First-principles data

| formula | system | functional | remark | result |
|---|---|---|---|---|
| Ga dangling bond with two As and one O back-bond near the Al2O3/cation-terminated In0.5Ga0.5As(001) interface | 0.5 Å into the In0.5Ga0.5As from interface 1, the upper cation-terminated (001) face of In0.5Ga0.5As against Al2O3, total charge 0, reaction: among the atoms of Ga• + HCl, a step that breaks As-In, In-O, O-Al and Cl-H and forms In-O, In-Cl, Ga-H and Al-O | HISS | one path at one site in one model; the reactants have a lower arrangement; not checked against measurements | ΔE_IS vs. DB⁰ + HCl(g) 0.18 eV |
| Si dangling bond back-bonded to three C atoms near the interface of SiO2 on the polar faces of 4H-SiC (model 3) | 0.6 Å into the 4H-SiC from interface 1, the Si face, (0001), of 4H-SiC against SiO2, total charge 0, reaction: Si• + HCl → Si-Cl + H | r²SCAN+rVV10 | one path at one site in one model; the released atom ends up bonded, not free; not checked against measurements | ΔE_IS vs. DB⁰ + HCl(g) -0.17 eV; apparent activation energy relative to the separated neutral dangling bond and gas-phase HCl 0.33 eV; FS energy referenced to the separated reactants, neutral dangling bond and gas-phase HCl -2.58 eV |